HSE06 run on RuTa3W2 (space group #123) finished: theoretical band gap = 0.00 eV
SOGGA run on CdMgSn8Te10 (space group #83) finished: energy of formation = -0.33 eV/atom
r²SCAN+D3(BJ)-ATM+SOC run on IrPZr (space group #62), Te replacing P (Te_P), 1-in-8 replacement (remark: doubtful: it includes the strain energy of another functional's geometry) finished: substitution energy = 2.94 eV
SG4 run on Cu2HgSSnTe3 (space group #8), In replacing Hg (In_Hg), 1-in-4 replacement (remark: doubtful: it includes the strain energy of another functional's geometry) finished: substitution energy = -0.04 eV
SevenNet-0 (machine-learned potential) run on double perovskite BiCs2F6Na, neutral H interstitial (H_i), 30-atom supercell, elemental reference states finished: defect formation energy = 0.53 eV
r2SCAN run on AlPt5(10-10) surface (space group #189), film 8.3 angstroms in thickness finished: mean distance to the nearest neighbour = 2.578 Å, distance between the film's outermost nuclei = 6.868 Å, shortest distance between two atoms = 2.486 Å
HSE06 run on BiCuYb(10-10) surface (space group #186), film 15.9 angstroms in thickness finished: theoretical band gap = 0.00 eV
r²SCAN+SOC run on MoW (space group #129), neutral H interstitial (H_i), 32-atom simulation cell, W-rich chemical potentials (remark: doubtful: it includes the strain energy of another functional's geometry) finished: defect formation energy = 0.71 eV
PET-MAD-S 1.6 (machine-learned potential) run on AsIn3S2 (space group #71) finished: bulk modulus = 55 GPa
BLYP run on Sc2MnFeCGe2 (space group Cm), (010) surface, 7.3 Å film (remark: doubtful: it includes the strain energy of another functional's geometry) finished: surface energy = 1.57 J/m2
LDA run on H4KRb3 (space group #221), neutral K vacancy (V_K), periodic cell with 32 atoms finished: largest spin moment on one atom = 0.021 μB
PET-OMat-S (machine-learned potential) run on AlAs4Ga7P4 (space group #2) finished: bulk modulus = 72 GPa